Computed values

When InBa₂O₃Br [P4/nmm, #129] (+1% (001) biaxial strain) is calculated with SOGGA11-X, the theoretical smallest direct gap is 5.600 eV. When SnSi3 [Imm2] is calculated with M08-HX, the theoretical smallest direct gap is 2.835 eV. We ran HSE06 on In₃LiSb₂Te₂ [P-4m2, #115] and found that its theoretical smallest direct gap is 0.894 eV. We ran r²SCANh on Ga2AlPAs2 [Cm] and found that its theoretical smallest direct gap is 2.329 eV. We ran PBEsol on AgY₂NaSe₄ [P2/m, #10] and found that its theoretical smallest direct gap is 1.798 eV. When wurtz-stannite ZnCu₂SiS₄ is calculated with mTASK, the theoretical smallest direct gap is 2.703 eV. Experimentally, it has a smallest direct gap of 3.48 eV (wurtz-stannite, single crystal, E parallel to c, extrapolated to 0 K, piezoreflectance). When AlInCu₂S₄ [I-42m, #121] (uniaxial strain ε = -3% along [001]) is calculated with HSE06, the theoretical smallest direct gap is 1.750 eV, the energy relative to the unstrained cell is 2.998 meV/atom and the uniaxial stress, positive in tension is -1.562 GPa. We ran HSE06 on Cs₃H₂F [Immm, #71] ((001) in-plane biaxial strain of +1.5%, no out-of-plane cell relaxation) and found that its theoretical smallest direct gap is 3.795 eV. We ran HSE06 on K2Se [Pnma] and found that its theoretical smallest direct gap is 2.885 eV. When Sn₂Ge₂S₃Se [Cm, #8] is calculated with r²SCAN (remark: doubtful: it relaxed to a cell whose proportions differ from the given one's by over 8%), the theoretical smallest direct gap is 0.413 eV. When ZnSiN2 [R-3m] (+1% uniaxial strain along [0001]) is calculated with DD-r²SCANH, the theoretical smallest direct gap is 4.585 eV. We ran PBEsol on GePbS4 [I-4] and found that its theoretical smallest direct gap is 0.939 eV.